Computed values

r2SCAN+rVV10 run on (001) Bi2Na surface [P4/nmm, #129] finished: E_vac − E_F = 2.6 eV
r2SCAN run on (131) GaNbSi surface [Cmcm, #63] finished: E_vac − E_F = 4.3 eV
r2SCAN run on Sc2B3C [Pmma], (012) surface finished: E_vac − E_F = 3.8 eV
r2SCAN run on (221) Al2LiRh surface [Cmcm, #63] finished: E_vac − E_F = 3.8 eV
PBEsol run on Ba3Sr4Ge13 [P21/m], (001) surface finished: E_vac − E_F = 1.7 eV
r2SCAN run on (210) HfSiTa surface [Pnma, #62] finished: E_vac − E_F = 4.4 eV
r2SCAN run on (0001) HfPt6Y surface [R-3m, #166] finished: E_vac − E_F = 4.3 eV
r2SCAN run on (510) Co3Sn4 surface [C2/m, #12] finished: E_vac − E_F = 4.4 eV
r2SCAN run on (102) Ba5Ge3 surface [P4/ncc, #130] finished: E_vac − E_F = 2.3 eV
r2SCAN run on (001) HfMoN3 surface [Cmcm, #63] finished: E_vac − E_F = 4.0 eV
r2SCAN run on (001) KSc2Te2Th surface [P4/mmm, #123] finished: E_vac − E_F = 2.1 eV
r2SCAN run on (001) BaCu5Si3 surface [Cmcm, #63] finished: E_vac − E_F = 2.5 eV
r2SCAN run on (201) CoN surface [P4_2/mnm, #136] finished: E_vac − E_F = 4.8 eV
r2SCAN run on (110) Ga5IrReSi surface [C2/m, #12] finished: E_vac − E_F = 4.4 eV
r2SCAN run on CuIr2O6 [P321], (10-10) surface finished: E_vac − E_F = 6.2 eV
r2SCAN run on (001) Ni13Pd2 surface [P-1, #2] finished: E_vac − E_F = 4.6 eV